Computed values

antimony oxysulfide (Sb₂OS₂) (space group #36), (100)-oriented surface, 7.7 Å slab | HISS+SOC (remark: doubtful: the cells may differ in a second way, such as a distortion that only some of them made, so their differences needn't come from the stated change) | computed band gap: 2.35 eV
YSc₃Ni₄ (space group #166) | DFT-PBEsol | mean density of states in a window of roughly ±0.4 eV centred on E_F: 0.679 states/eV per atom
(010)-oriented SnPtS₂Te₂ surface (space group #44), 7.8 Å slab | DFT-HSE06 | electron affinity (EA): 4.87 eV
AgAlTe2 (space group I-42d), Ti substituting for Al, 25% Ti | PBEsol+SOC | total spin moment per cell: 1.003 Bohr magnetons | highest spin moment of any atom: 0.858 Bohr magnetons | magnitude of the largest atomic orbital magnetic moment: 0.029 Bohr magnetons
In₃Ga₂As₂Sb₃ (space group #44), neutral As vacancy (next to 4 Ga), vs. pure elements, 30 atoms/cell | DFT-HSE06 (remark: doubtful: it includes the strain energy of another functional's geometry) | E_form: 2.85 eV
TiAg₂Cu₃Al₄ (space group #8) | DFT-PBEsol | mean density of states in a window of roughly ±0.4 eV centred on E_F: 0.515 states/eV per atom
TaMn2Ga (space group P4/mmm), Li substituting for Ga, 1 in 8 | DFT-r2SCAN | a: 4.081 angstrom | unit-cell parameter c: 3.319 angstrom | ⟨d_NN⟩ (dopant site, 14-fold coordination): 2.797 angstrom | per-atom volume change ΔV/V_0: 0.700 %
SrYO (space group #12) | DFT-r2SCAN | formation energy per atom: -2.09 eV per atom
BeCN₂ (space group #122), Sb atom occupying a Be lattice site, substituted fraction x = 1/12 | HISS (remark: doubtful) | computed widest band gap in the vicinity of the Fermi level: 2.295 eV
Mg14InBi (space group P-6m2), Li substituting for Mg (next to 1 Bi, 1 In and 10 Mg), 1 in 42 | DFT-r2SCAN | a: 6.412 angstrom | unit-cell parameter c: 10.26 angstrom | ⟨d_NN⟩ (dopant site, 12-fold coordination): 3.163 angstrom | per-atom volume change ΔV/V_0: -0.430 %
calcium peroxide (CaO₂), (001)-oriented film, roughly 14 Å in thickness, outermost Ca sites occupied by Ba | DFT (LDA) | electron affinity (EA): 0.83 eV
Li8Pb3 (space group C2/m), Cd substituting for Pb (14-fold site), 1 in 9 | OFR2 (remark: doubtful: it includes the strain energy of another functional's geometry) | substitution energy: 0.55 eV
(100)-oriented layered perovskite potassium tetrafluorozincate surface, 10.2 Å slab | DFT-PBEsol | electron affinity (EA): 1.65 eV
Rb₃Tl₂AgO₂S (space group #115) | DFT-PBEsol | formation energy per atom: -0.67 eV per atom
Mo₃CoNi₂Si₃ (space group #44) | HSE12 | mean density of states in a window of roughly ±0.2 eV centred on E_F: 0.364 states/eV per atom
Cd5STe4 (space group R3m) | HSEsol | computed band gap: 0.98 eV